Calculated properties

* amorphous Si68B22P10 oxide: DFT-r2SCAN (remark: a learned potential made the glass) static k value 3.72
* amorphous Si83Li17 oxide: r2SCAN with HSE06's shift (remark: a learned potential made the glass) calculated E_Tauc 7.18 eV, refractive index n at λ = 633 nm 1.494
* amorphous B₃₅W₁₅Zr₅₀: DFT-r2SCAN (remark: a learned potential made the glass) mass density ρ_m 7.999 g/cm3, mean coordination number ⟨r⟩ 11.3, mean bond distance 2.816 Å, energy of formation -0.223 eV atom⁻¹
* amorphous Ta87Zr13 oxide: r2SCAN+rVV10 (remark: a learned potential made the glass) mass density ρ_m 7.261 g/cm3, mean bond distance 1.978 Å, energy of formation -3.09 eV atom⁻¹
* amorphous Ta₀.₈₆La₀.₁₄O₂.₃₆: r2SCAN with HSE06's shift (remark: a learned potential made the glass) calculated E_Tauc 4.76 eV, refractive index n at λ = 633 nm 2.046
* amorphous SiYOxNy (Si:Y = 95:5, O:N = 38:62): r2SCAN+rVV10 (remark: a learned potential made the glass) mass density ρ_m 3.018 g/cm3, E-modulus 181 GPa, ⟨CN_cation⟩ 4.12, mean bond distance 1.759 Å, energy of formation -1.73 eV atom⁻¹
* amorphous As₁₉Se₃₇Si₃₁Te₁₃: r2SCAN with HSE06's shift (remark: a learned potential made the glass; this method failed a lab check: Tauc gap, between like materials) calculated E_Tauc 1.73 eV
* amorphous S₃₇Se₅₈Si₅: r2SCAN+rVV10 (remark: a learned potential made the glass) mass density ρ_m 3.324 g/cm3, E-modulus 11.6 GPa, mean coordination number ⟨r⟩ 2.10, mean bond distance 2.239 Å, energy of formation 0.00645 eV atom⁻¹